The initial uptake of bis(cyclopentadienyl)dihydridomolybdenum with no inhibitor on bare Mo(110) vs. the (0001) face of β-Si3N4 with 6.0 OH and 6.0 NH per nm² (precursor partial pressure 10 Pa) was studied in transition-state theory on rev-vdW-DF2//r²SCAN+rVV10 (no better than guessing on published processes) (remark: this method missed its lab check on sticking probabilities; first steps on ideal surfaces, not a film's selectivity; the slab has a lower form; this approach missed its lab check on selectivity; uptake on Mo(110) may be too high), where its log10 of the uptake rate on Mo(110) over that on hydroxylated Si3N4 (150 °C) equals 14.2, its log10 of the uptake rate on Mo(110) over that on hydroxylated Si3N4 (250 °C) equals 12.3 and its log10 of the uptake rate on Mo(110) over that on hydroxylated Si3N4 (350 °C) equals 11.0.
Within HSE06 ΔSCF on r²SCAN geometries, substitutional Cl on the O site in monoclinic ZrO2 in No. 14 (charge +1, on the O site with 3 Zr at 2.05 to 2.16 Å, atom: O with 4 Zr at 2.05 to 2.29 Å, 4.4 Å from the defect) (remark: such values missed their lab check) is found to have a core-level O 1s binding-energy shift (relative to the same site in the perfect crystal) of 0.57 eV and a core-level O 1s binding-energy shift (relative to the mean over O's sites in the perfect crystal) of 0.82 eV.
Si vacancy in TiSi2 in Fddd (with a the shortest axis and c the longest) was studied in DFT (r2SCAN) (remark: not checked against measurements), where its migration volume (along c) equals 1.7 Å³, its Vineyard attempt frequency (along c) equals 11 THz and its magnitude of the saddle's imaginary frequency (along c) equals 3.4 THz.
Within CCSD(T)//ωB97X-D3(BJ), the appearance of Cl⁺ from gaseous ZnCl(OSiH3) under electron impact (co-products: Zn(OSiH3) + 2 e⁻) (remark: not checked against measurements) is found to have a thermochemical threshold energy at 0 K of 17.42 eV.
the gas-phase dissociation BiOCl → BiO + Cl was studied in B2GP-PLYP-D3(BJ)//ωB97X-D3(BJ) (remark: not checked against measurements), where its bond dissociation energy at 0 K equals 2.82 eV.
The reaction [C2H5O]* + HfCl4 → Cl* + [C2H5O]HfCl3 at a full inhibitor layer of ethanol (bound by EtOH → C2H5O* + ½ H2; 5.9 per nm²), less one molecule per cell, on clean (110) surface of molybdenum (supercell area 1.54 nm², p_gas = 10 Pa) was studied in transition-state theory on r²SCAN+rVV10 (remark: not checked against measurements; the reference layer relaxed to a lower form; with estimated vibrations), where its Arrhenius activation energy of desorption of the gaseous product (250 °C) equals 1.31 eV, its log10 of the prefactor of desorption of the gaseous product in s⁻¹ (250 °C) equals 18.9 and its log10 of the rate constant of desorption of the gaseous product in s⁻¹ (250 °C) equals 6.3.
the gas-phase dissociative ionization e⁻ + AlMe2(vinyl) → AlMe(vinyl) + CH3⁺ + 2 e⁻ was studied in ωB97M-V//ωB97X-D3(BJ) (remark: not checked against measurements), where its thermochemical threshold energy at 0 K equals 13.40 eV.
Within r²SCAN+rVV10, SiH2Cl2 on clean Ta(110) (coverage 0.81 per nm², reacted: split into SiH (on Ta), H (on Ta) and 2 × Cl (on Ta), 1 Si-H and 2 Si-Cl bonds opened) is found to have a shortest bond from adsorbate Si to surface Ta of 2.51 Å, a shortest bond from adsorbate Cl to surface Ta of 2.52 Å and a shortest bond from adsorbate H to surface Ta of 2.02 Å.
Within LAK on r²SCAN geometries, an H atom (neighbours Ga at 1.58 Å (which has 3 O); nearest O at 2.77 and 2.84 Å) at an O vacancy holding one H (charge +1; as H on metal; the missing O was bonded to 1 In, 1 Ga and 1 Zn; nearest metals Ga at 1.5 Å, Zn at 2.4 Å, In at 3.3 Å, Zn at 3.4 Å and Zn at 3.4 Å) in amorphous InGaZnO4 of low density (5.24 g/cm³) (remark: such values missed their lab check, which had only other elements; a learned potential made the glass) is found to have a quadrupole coupling C_Q of ²H of 0.071 MHz and a field-gradient asymmetry η of 0.11.
Within PW6B95-D3(BJ)//ωB97X-D3(BJ), an intermediate in the gas-phase exchange of ligands between HfI4 and Al(CH3)3 to give Hf(CH3)I3 and Al(CH3)2I (singlet, both breaking and forming bonds present) (remark: not checked against measurements) is found to have an enthalpy at 298 K relative to the separated reactants of -78.0 kJ/mol.
Within ωB97M-V//ωB97X-D3(BJ), the gas-phase reaction WF6 + Si(OH)2(OSiH3)2 → W(OSi(OH)(OSiH3)2)F5 + HF (second reactant: a molecular model of a geminal silanol; surface modeled: silica) is found to have a Eckart tunneling factor at the highest transition state (100 °C) of 1.1, a Eckart tunneling factor at the highest transition state (200 °C) of 1.1, a Eckart tunneling factor at the highest transition state (300 °C) of 1 and a Eckart tunneling factor at the highest transition state (400 °C) of 1.
Within scalar-relativistic MP2, an isolated pair of neutral Br and Au atoms (lowest electronic state found, classical scattering by the repulsive part of the potential, by centre-of-mass energy) (remark: not checked against measurements) is found to have a momentum-transfer cross section (at 100 eV) of 4.90 Å² and a momentum-transfer cross section (at 300 eV) of 3.25 Å².
A Br atom (bonded to Sn; one of 4 alike) of gaseous tin tetrabromide (SnBr4) (isolated molecule) was studied in PBEsol ΔSCF on r²SCAN+rVV10 geometries, where its core-level Br 3d5/2 binding energy (from the vacuum level, calibrated to one measured line) equals 76.24 eV and its core-level Br 3d5/2 binding-energy shift (relative to Br bonded to H in gaseous HBr) equals -1.12 eV.
gaseous V(OMe)4 (name: tetramethoxovanadium) was studied in binary-encounter-Bethe (BEB) theory on Hartree-Fock orbitals with an ωB97M-V threshold (remark: not checked against measurements; Hartree-Fock's electronic state may differ from DFT's), where its electron-impact ionization rate coefficient (Maxwellian electrons, kT = 2 eV) equals 4.9e-16 m³/s, its electron-impact ionization rate coefficient (Maxwellian electrons, kT = 3 eV) equals 3.4e-15 m³/s, its electron-impact ionization rate coefficient (Maxwellian electrons, kT = 5 eV) equals 2.2e-14 m³/s and its electron-impact ionization rate coefficient (Maxwellian electrons, kT = 10 eV) equals 1.2e-13 m³/s.
the gas-phase dissociative ionization e⁻ + Sb(OMe) → Sb + OCH3⁺ (rearranged) + 2 e⁻ was studied in r²SCAN-D4//ωB97X-D3(BJ) (remark: not checked against measurements), where its thermochemical threshold energy at 0 K equals 9.83 eV.
Within r²SCAN + harmonic transition-state theory, diffusion of interstitial N in NiSi in No. 62 (parallel to [100], where diffusion is fastest, NH3 and H2 partial pressures of 1 bar each, dilute-solution approximation, ignoring compound formation) (remark: not checked against measurements; one hop wasn't confirmed by a DFT saddle, so a barrier may be higher; reaching this path from the most stable site may cost more) is found to have a log10 of the permeability in atoms/(m s) (100 °C) of -22.9, a log10 of the permeability in atoms/(m s) (400 °C) of -2.5 and a log10 of the permeability in atoms/(m s) (800 °C) of 7.2.
Within transition-state theory on rev-vdW-DF2//r²SCAN+rVV10, the reaction O-H* + Ru(dmbd)(CO)3 → O-Ru(CO)3(dmbd·H)* (Ru(dmbd)(CO)3 = tricarbonyl(2,3-dimethylbutadiene)ruthenium) at a full inhibitor layer of trimethoxy(propyl)silane (bound by Si(nPr)(OMe)3 + H* → SiC5H13O2* + CH4O; 2.8 per nm²), less one molecule per cell, on a-SiO2 with a surface OH coverage of 4.1 per nm² (supercell area 1.45 nm², p_gas = 10 Pa) (remark: not checked against measurements; an unconfirmed saddle; one patch of a glass that a learned potential made; the slab has a lower form; with estimated vibrations) is found to have a log10 of the rate constant of the reaction from the adsorbed state in s⁻¹ (250 °C) of -9.6.
Within CCSD(T)//ωB97X-D3(BJ), the gas-phase dissociative ionization e⁻ + Zr(NMe2) → Zr⁺ + NMe2 + 2 e⁻ (remark: not checked against measurements; a ground state's spin is unsure; an atom's spin-orbit lowering may be too small) is found to have a thermochemical threshold energy at 0 K of 10.25 eV.
the gas-phase dissociative electron attachment e⁻ + GaH2(OMe) → GaH(OMe)⁻ + H was studied in B2GP-PLYP-D3(BJ)//ωB97X-D3(BJ) (remark: not checked against measurements), where its thermochemical threshold energy at 0 K equals 1.87 eV.
Within r²SCAN ΔSCF on r²SCAN+rVV10 geometries, a surface Al atom (bonded to 6 Ni and 3 Al, and to O of the adsorbate; 0.2 Å above the adsorbate-free surface's top heavy atom) beside intact adsorbed N2O on clean NiAl(110) (at a coverage of 1.08/nm²) (remark: its lab check passed, but had no case like this; at best metastable, as a reacted form is lower) is found to have a core-level Al 2p3/2 binding-energy shift (relative to the substrate's own line) of 0.24 eV, an initial-state part of the Al 2p3/2 shift (relative to the substrate's own line) of 0.24 eV and a final-state (screening) part of the Al 2p3/2 shift (relative to the substrate's own line) of 0.00 eV.
Within PBEsol on HSE06 geometries, the mean line of the regular O atoms inside the amorphous Al2O3 in a stack of Al2O3 on a 4H-SiC(0001) substrate (remark: one small model of the interface) is found to have a standard deviation over atoms of the initial-state O 1s shift of 0.49 eV.
Within ωB97M-V without VV10//ωB97X-D3(BJ), gaseous SnMe3(tBu) (name: (tert-butyl)trimethyltin) is found to have a dipole moment of 0.03 D.
Within scalar-relativistic ωB97M-V, a free pair of neutral chlorine and rhenium atoms (lowest state found, E(AB) − E(A) − E(B)) (remark: not checked against measurements) is found to have an interaction energy (0.3 Å apart) of 7429.9 eV, an interaction energy (0.35 Å apart) of 4970.8 eV, an interaction energy (0.4 Å apart) of 3437.8 eV, an interaction energy (0.45 Å apart) of 2421.2 eV, an interaction energy (0.5 Å apart) of 1738.2 eV and an interaction energy (0.6 Å apart) of 958.3 eV.
Within binary-encounter-Bethe (BEB) theory on Hartree-Fock orbitals with an ωB97M-V threshold, gaseous TaS2 (name: tantalum disulfide) (remark: not checked against measurements; Hartree-Fock's electronic state may differ from DFT's) is found to have a total electron-impact ionization cross section at 10 eV of 0.307 Å², a total electron-impact ionization cross section at 12 eV of 1.62 Å², a total electron-impact ionization cross section at 15 eV of 4.31 Å², a total electron-impact ionization cross section at 20 eV of 7.61 Å², a total electron-impact ionization cross section at 30 eV of 11.2 Å² and a total electron-impact ionization cross section at 50 eV of 13.1 Å².